DFT results

crystal, space group, case, theory, remark, result
Al2O7Si2, C2/c, Si on the Al site (Si_Al), r²SCAN with HSE06 band edges, -, E(2−/3−) - E_VBM 6.95 eV; E_CBM - E(2−/3−) 0.23 eV
calcium zinc oxide (Ca2ZnO3), Cmc21, substitutional Li impurity at the Ca site (Li_Ca), r²SCAN with HSE06 band edges, further charges may be stable, number of unpaired electrons per defect of charge 0 1; number of unpaired electrons per defect of charge -1 0.00
mercury cadmium sulfide (HgCd2S3), Cc, "substitutional Li impurity at the Cd site (Li_Cd), Wyckoff 4a (0.5, 0.08, 0.5), at the chemical potential limit that most favors the defect", r²SCAN+rVV10 with HSE06 band edges, further charges may be stable, defect formation energy at mid-gap 0.45 eV
alpha-quartz O2Si, P3221, substitutional C impurity at the Si site (C_Si), HSE06 hybrid DFT, some electrons of C_Si(-2) may be the host's own; the host may rearrange around C_Si(-2); shallow levels aren't counted, minimum stable charge -2 e
α-Al2O3, R-3c, Ti on Al's site next to interstitial H, HSE06 hybrid DFT, shallow levels aren't counted, maximum stable charge 2 e; minimum stable charge -2 e
baddeleyite-type HfO2, -, substitutional Sr impurity at the Hf site next to a F interstitial defect (Sr_Hf–F_i), PBE0, Sr_Hf–F_i(0) can rearrange into a lower defect; the host may rearrange around Sr_Hf–F_i(0); Sr_Hf–F_i(-1) can rearrange into a lower defect; the host may rearrange around Sr_Hf–F_i(-1); Sr_Hf–F_i can rearrange into a lower defect, E(0/−) - E_VBM 1.05 eV
AgGaGeS4, I-4, "Fe on Ga's site, in the growth that favours it most", r²SCAN with HSE06 band edges, further charges may be stable, formation energy in the +3 charge state with the Fermi level at the valence band maximum 0.82 eV; formation energy in the +2 charge state with the Fermi level at the valence band maximum 0.46 eV; formation energy in the +1 charge state with the Fermi level at the valence band maximum 0.45 eV; formation energy in the 0 charge state with the Fermi level at the valence band maximum 0.30 eV; formation energy in the -1 charge state with the Fermi level at the valence band maximum 2.03 eV
rock-salt NZr, Fm-3m, dilute substitutional La impurity at the Zr site (La_Zr), r2SCAN meta-GGA, with a chemical potential of -2.72 eV for the replaced atom, E_sol relative to the pure solute element -0.73 eV
nickel manganese indium oxide (NiMnIn2O6), P21/c, "(1 1 1) surface plane, terminated by 3 O, with O beneath", r²SCAN+U, -, occupied surface-state energy relative to the VBM 0.30 eV; bulk CBM minus lowest unoccupied surface-state energy 0.58 eV; isotropic part of the surface stress tensor (positive for tension) 1.6 N/m
CuFSSr (1 0 1) surface, P4/nmm, "S-terminated, with CuF beneath", r2SCAN meta-GGA, -, specific surface energy 0.66 J/m^2
tetragonal ErO4P, -, substitutional Hf impurity at the Er site (Hf_Er), r²SCAN with HSE06 band edges, -, full width at half maximum of the emission band at 300 K for hole capture at charge 0 0.70 eV
Ruddlesden-Popper Ba2S4Zr (0 0 1) surface, -, "S-terminated, with Ba beneath", r²SCAN+rVV10, -, specific surface energy 0.50 J/m^2